Simulation summary

* amorphous In-Ga-O with In:Ga = 1:2, In atom (with a share of the trapped electrons; neighbours O at 2.09, 2.22, 2.28 and 2.32 Å; nearest metal In at 2.69 Å; 5.01 Å from the defect) at interstitial H (charge -1; as a hydroxyl; nearest metals Ga at 2.4 Å, Ga at 2.6 Å, In at 2.7 Å, Ga at 2.9 Å and In at 2.9 Å): r2SCAN (remark: a learned potential made the glass; metals trap two of the electrons, and in HSE06 such forms are almost never as stable as charge +1; includes a lasting rearrangement of the glass) increase in s-electron count within the atomic sphere relative to the same atom without the defect 0.15